Simulation summary

Compound; Case; Theory; Remark; Work function Φ of the uncoated substrate [eV]
clean Cu(100) single-crystal surface; ordered monolayer of the thiol C6HF5S (R-SH → RS* + ½ H2, R = pentafluorophenyl), surface density 3.16 molecules per nm², 2 in each cell; BEEF-vdW on rev-vdW-DF2 geometries; not checked against measurements; 4.73
clean Al(111) single-crystal surface; ordered monolayer of the sulfonic acid C8H18O3S (R-SO3H → RSO3* + ½ H2, R = octyl), surface density 4.84 molecules per nm², 1 in each cell; BEEF-vdW on rev-vdW-DF2 geometries; not checked against measurements; 4.32
clean Pd(111) single-crystal surface; ordered monolayer of the phosphonic acid C6H7O3P (R-PO(OH)2 → RPO3H* + ½ H2, R = phenyl), surface density 4.36 molecules per nm², 2 in each cell; rev-vdW-DF2; "not checked against measurements; r2SCAN+rVV10's magnetism here may be an artefact"; 5.56
Ta-terminated (0001) face of θ-TaN; ordered monolayer of the phosphonic acid C6H7O3P (R-PO(OH)2 → RPO3H* + ½ H2, R = phenyl), surface density 3.84 molecules per nm², 2 in each cell; r²SCAN+rVV10 on rev-vdW-DF2 geometries; not checked against measurements; 5.24
clean Rh(111) single-crystal surface; ordered monolayer of the amine C6H7N (R-NH2 → RNH2*, R = phenyl), surface density 4.02 molecules per nm², 2 in each cell; optB88-vdW on rev-vdW-DF2 geometries; "not checked against measurements; noisy by about 0.05 eV"; 5.45
clean Ir(111) single-crystal surface; ordered monolayer of the phosphonic acid C12H27O3P (R-PO(OH)2 → RPO3* + H2, R = dodecyl), surface density 3.93 molecules per nm², 1 in each cell; rev-vdW-DF2; not checked against measurements; 5.78
clean Ag(111) single-crystal surface; ordered monolayer of the phosphonic acid C12H11O3P (R-PO(OH)2 → RPO3H* + ½ H2, R = biphenyl-4-yl), surface density 3.47 molecules per nm², 1 in each cell; optB88-vdW on rev-vdW-DF2 geometries; "not checked against measurements; noisy by about 0.05 eV"; 4.82
unfunctionalized NiAl(110); ordered monolayer of the carboxylic acid C12H22O2 (R-COOH → RCOO* + ½ H2, R = undec-10-enyl), surface density 3.46 molecules per nm², 2 in each cell; optB88-vdW on rev-vdW-DF2 geometries; "not checked against measurements; noisy by about 0.05 eV"; 4.88
clean Ni(111) single-crystal surface; ordered monolayer of the phosphonic acid C10H6F17O3P (R-PO(OH)2 → RPO3H* + ½ H2, R = 1H,1H,2H,2H-perfluorodecyl), surface density 3.21 molecules per nm², 1 in each cell; optB88-vdW on rev-vdW-DF2 geometries; "not checked against measurements; noisy by about 0.05 eV"; 5.38
clean W(110) single-crystal surface; ordered monolayer of the carboxylic acid C12H22O2 (R-COOH → RCOO* + ½ H2, R = undec-10-enyl), surface density 4.04 molecules per nm², 2 in each cell; r²SCAN+rVV10 on rev-vdW-DF2 geometries; not checked against measurements; 5.02
clean Nb(110) single-crystal surface; ordered monolayer of the amine C12H27N (R-NH2 → RNH2*, R = dodecyl), surface density 3.72 molecules per nm², 2 in each cell; optB88-vdW on rev-vdW-DF2 geometries; "not checked against measurements; noisy by about 0.05 eV"; 4.70
clean Pt(111) single-crystal surface; ordered monolayer of the carboxylic acid C8H8O2 (R-COOH → RCOO* + ½ H2, R = benzyl), surface density 3.75 molecules per nm², 1 in each cell; optB88-vdW on rev-vdW-DF2 geometries; "not checked against measurements; noisy by about 0.05 eV"; 6.00
clean Co(0001) single-crystal surface; ordered monolayer of the carboxylic acid C7HF5O2 (R-COOH → RCOO* + ½ H2, R = pentafluorophenyl), surface density 3.81 molecules per nm², 2 in each cell; optB88-vdW on rev-vdW-DF2 geometries; "not checked against measurements; noisy by about 0.05 eV"; 5.24
clean Ta(110) single-crystal surface; ordered monolayer of the carboxylic acid C7H5F9O2 (R-COOH → RCOO* + ½ H2, R = 1H,1H,2H,2H-perfluorohexyl), surface density 2.61 molecules per nm², 1 in each cell; optB88-vdW on rev-vdW-DF2 geometries; "not checked against measurements; noisy by about 0.05 eV"; 4.99
bare tetragonal W2N(001), of the β-Mo2N type; ordered monolayer of the carboxylic acid C5H10O2 (R-COOH → RCOO* + ½ H2, R = butyl), surface density 3.64 molecules per nm², 2 in each cell; optB88-vdW on rev-vdW-DF2 geometries; "not checked against measurements; noisy by about 0.05 eV"; 4.23